Calculated properties

Within RPBE, Ge diffusing along the Cu(111)/TiN(111) CSL interface (Ti termination) (matched at 4:3 surface cells, rotated by 30°, TiN strained by -2.4% and -2.4%) (remark: the same calculation in r2SCAN missed its lab check; an idealized interface) is found to have a segregation energy from its most stable site in bulk Cu (negative if bound) of -0.51 eV.